compound	space group	case	theory	remark	result
Cu	Fm-3m	freestanding nanowire (growth direction [110], diameter 0.63 nm), 7 atoms/cell, 300 K, I ∥ wire axis	r2SCAN	not checked against measurements	ballistic conductance 5.98 G₀; ballistic conductance per cross-sectional area 1.47 ×10¹⁵ S/m²; ratio to the bulk's ballistic conductance per area 1.25; ratio to the bulk's conductivity (at the same constant relaxation time) 1.15
Ni1 Si2	Fm-3m	freestanding nanowire (growth direction [110], diameter 1.66 nm), longitudinal transport at 300 K, one 63-atom Ni21Si42 unit per period	RPBE on rescaled r2SCAN geometries	not checked against measurements	ballistic conductance 15.4 G₀; ballistic conductance per cross-sectional area 0.537 ×10¹⁵ S/m²; ratio to the bulk's ballistic conductance per area 0.901; ratio to the bulk's conductivity (at the same constant relaxation time) 0.638
RuAl	Pm-3m	free-standing 1.56 nm diameter [111] nanowire, 74 atoms per repeat, as Al37Ru37, 300 K, current along the wire	RPBE on rescaled r2SCAN geometries	not checked against measurements; functionals differ widely on its moments; the k-mesh may miscount a channel	ballistic conductance (Fermi level shifted by -0.2 eV) 18.0 G₀; ballistic conductance (Fermi level shifted by -0.1 eV) 13.9 G₀; ballistic conductance (Fermi level shifted by +0.1 eV) 12.1 G₀; ballistic conductance (Fermi level shifted by +0.2 eV) 11.1 G₀
MoSi2	I4/mmm	free-standing 1.65 nm diameter [100] nanowire, 51 atoms per repeat, as Mo17Si34, 300 K, current along the wire	r2SCAN	not checked against measurements; magnetic here, unlike the bulk, perhaps spuriously; functionals differ widely on its moments; its moments gain little, and may vanish with more k-points; another spin state competes; the k-mesh may miscount a channel	ballistic conductance 6.74 G₀; ballistic conductance per cross-sectional area 0.245 ×10¹⁵ S/m²; ratio to the bulk's ballistic conductance per area 2.27; ratio to the bulk's conductivity (at the same constant relaxation time) 1.11; share of the ballistic conductance in the majority spin channel 48 %
TiSi2	Fddd	free-standing 0.56 nm diameter [001] nanowire, with a the shortest axis and c the longest, 15 atoms per repeat, as Ti5Si10, 300 K, current along the wire	PBEsol on rescaled r2SCAN geometries	not checked against measurements; partly reconstructed from the ideal cut	ballistic conductance 0.858 G₀; ballistic conductance per cross-sectional area 0.273 ×10¹⁵ S/m²; ratio to the bulk's ballistic conductance per area 0.506; ratio to the bulk's conductivity (at the same constant relaxation time) 0.150; share of the ballistic conductance in the majority spin channel 47 %
Al1 Ir1	Pm-3m	freestanding nanowire (growth direction [100], diameter 1.17 nm), longitudinal transport at 300 K, one 24-atom Al12Ir12 unit per period	r2SCAN	not checked against measurements	ballistic conductance 11.4 G₀; ballistic conductance per cross-sectional area 0.820 ×10¹⁵ S/m²; ratio to the bulk's ballistic conductance per area 2.54; ratio to the bulk's conductivity (at the same constant relaxation time) 2.70
CuAl2	I4/mcm	free-standing 1.48 nm diameter [110] nanowire, 102 atoms per repeat, as Al68Cu34, 300 K, current along the wire	RPBE on rescaled r2SCAN geometries	not checked against measurements; the k-mesh may miscount a channel	ballistic conductance 11.1 G₀; ballistic conductance per cross-sectional area 0.480 ×10¹⁵ S/m²; ratio to the bulk's ballistic conductance per area 0.544; ratio to the bulk's conductivity (at the same constant relaxation time) 0.186
Rh	Fm-3m	freestanding nanowire (growth direction [110], diameter 0.63 nm), 6 atoms/cell, 300 K, I ∥ wire axis	RPBE on rescaled r2SCAN geometries	not checked against measurements; functionals differ widely on its moments	ballistic conductance 5.68 G₀; ballistic conductance per cross-sectional area 1.40 ×10¹⁵ S/m²; ratio to the bulk's ballistic conductance per area 0.619; ratio to the bulk's conductivity (at the same constant relaxation time) 0.331; share of the ballistic conductance in the better-conducting spin channel 50 %
Co1 Si1	P2_13	freestanding nanowire (growth direction [111], diameter 0.42 nm), longitudinal transport at 300 K, one 10-atom Co5Si5 unit per period	RPBE on rescaled r2SCAN geometries	not checked against measurements; partly reconstructed from the ideal cut; a lower magnetic state may have been missed	ballistic conductance 1.15 G₀; ballistic conductance per cross-sectional area 0.622 ×10¹⁵ S/m²; ratio to the bulk's ballistic conductance per area 8.07; ratio to the bulk's conductivity (at the same constant relaxation time) 9.89; share of the ballistic conductance in the majority spin channel 65 %
Rh1 Si1	P2_13	freestanding nanowire (growth direction [110], diameter 0.86 nm), longitudinal transport at 300 K, one 30-atom Rh15Si15 unit per period	r2SCAN	not checked against measurements; magnetic here, unlike the bulk, perhaps spuriously; functionals differ widely on its moments; another spin state competes; the k-mesh may miscount a channel	ballistic conductance 1.37 G₀; ballistic conductance per cross-sectional area 0.182 ×10¹⁵ S/m²; ratio to the bulk's ballistic conductance per area 1.86; ratio to the bulk's conductivity (at the same constant relaxation time) 1.06; share of the ballistic conductance in the majority spin channel 38 %
As1 Ta1	I4_1md	freestanding nanowire (growth direction [100], diameter 0.44 nm), longitudinal transport at 300 K, one 3-atom TaAs2 unit per period	PBEsol on rescaled r2SCAN geometries	not checked against measurements; the relaxation wasn't fully converged; very sensitive to the Fermi level	ballistic conductance 1.67 G₀; ballistic conductance per cross-sectional area 0.867 ×10¹⁵ S/m²; ratio to the bulk's ballistic conductance per area 21.4; ratio to the bulk's conductivity (at the same constant relaxation time) 17.7; share of the ballistic conductance in the majority spin channel 98 %
Au	Fm-3m	free-standing 1.32 nm diameter [100] nanowire, 32 atoms per repeat, 300 K, current along the wire	r2SCAN	not checked against measurements	ballistic conductance (Fermi level shifted by -0.2 eV) 9.51 G₀; ballistic conductance (Fermi level shifted by -0.1 eV) 10.4 G₀; ballistic conductance (Fermi level shifted by +0.1 eV) 14.4 G₀; ballistic conductance (Fermi level shifted by +0.2 eV) 12.8 G₀
Si2 W1	I4/mmm	freestanding nanowire (growth direction [100], diameter 0.8 nm), longitudinal transport at 300 K, one 12-atom W4Si8 unit per period	PBEsol + non-self-consistent spin-orbit coupling on rescaled r2SCAN geometries	not checked against measurements	ballistic conductance 2.73 G₀; ballistic conductance per cross-sectional area 0.422 ×10¹⁵ S/m²; ratio to the bulk's ballistic conductance per area 3.22; ratio to the bulk's conductivity (at the same constant relaxation time) 1.36
Al	Fm-3m	freestanding nanowire (growth direction [111], diameter 0.75 nm), 19 atoms/cell, 300 K, I ∥ wire axis	RPBE on rescaled r2SCAN geometries	not checked against measurements	ballistic conductance 4.58 G₀; ballistic conductance per cross-sectional area 0.783 ×10¹⁵ S/m²; ratio to the bulk's ballistic conductance per area 0.537; ratio to the bulk's conductivity (at the same constant relaxation time) 0.270
Os	P6_3/mmc	freestanding nanowire (growth direction [0001], diameter 1.5 nm), 54 atoms/cell, 300 K, I ∥ wire axis	RPBE on rescaled r2SCAN geometries	not checked against measurements; functionals differ widely on its moments; the k-mesh may miscount a channel	ballistic conductance (Fermi level shifted by -0.2 eV) 25.4 G₀; ballistic conductance (Fermi level shifted by -0.1 eV) 22.2 G₀; ballistic conductance (Fermi level shifted by +0.1 eV) 23.8 G₀; ballistic conductance (Fermi level shifted by +0.2 eV) 25.1 G₀
WC	P-6m2	free-standing 1.09 nm diameter [2-1-10] nanowire, 26 atoms per repeat, as W13C13, 300 K, current along the wire	RPBE on rescaled r2SCAN geometries	not checked against measurements; functionals differ widely on its moments; its moments gain little, and may vanish with more k-points; another spin state competes	ballistic conductance (Fermi level shifted by -0.2 eV) 5.63 G₀; ballistic conductance (Fermi level shifted by -0.1 eV) 6.77 G₀; ballistic conductance (Fermi level shifted by +0.1 eV) 8.06 G₀; ballistic conductance (Fermi level shifted by +0.2 eV) 8.75 G₀